Computed values

L12 Co₃Ti [Pm-3m], lithium-on-titanium substitution (Li_Ti), 1-in-8 replacement / PBEsol+DMFT / largest lasting moment of a d shell in the paramagnet: 0.494 μB / largest instantaneous moment of a d shell: 1.620 μB
AuPd₃Fe [C2/c], (001) surface, 6.7 Å thick / MACE-MPA-0 (machine-learned potential) / surface energy: 1.2 J/m2
Ni₆PdFe₂, (001) slab, about 7 Å thick, orientation given in the ordered crystal's axes, with manganese in place of the outermost nickel / DFT (LDA) / work function: 3.5 eV
ordered Mg₀.₅Hg₀.₅O [R-3m], copper-on-magnesium substitution (Cu_Mg), 1-in-13 replacement / optPBE-vdW (remark: doubtful: it includes the strain energy of another functional's geometry) / substitution energy: 5.3 eV
CoCaSi [P4/nmm], (100) surface, 5.8 Å thick / DFT (PBEsol) / calculated band gap: 0.0 eV
Mg4SnSb [P4/mmm], (101) surface, 7.8 Å film / hybrid DFT (HSE06) / work function: 3.7 eV
PdTe₂ [Pa-3], sulfur-on-tellurium substitution (S_Te), 1-in-16 replacement / HSE03 / calculated gap between filled and empty levels: 0.000 eV
CrLaF₆ [Fm-3m] / DFT (LDA) / largest spin moment on one atom: 2.941 μB
GaNiYb [Pnma], (001) surface, 3.7 Å thick / hybrid DFT (HSE06) / density of states within about 0.2 eV of the Fermi level: 0.556 states/eV per atom
AuPtTi [P4/nmm], (100) surface, 10.1 Å thick / TM / work function: 4.4 eV
AlNi₅Se₂ [I4/mmm] / vdW-DF3-opt1 / volume: 14 Å³/atom
Ti₄HfC₂N₃ [C2/m], (001) surface, 19.3 Å thick / hybrid DFT (HSE06) / density of states within about 0.2 eV of the Fermi level: 0.249 states/eV per atom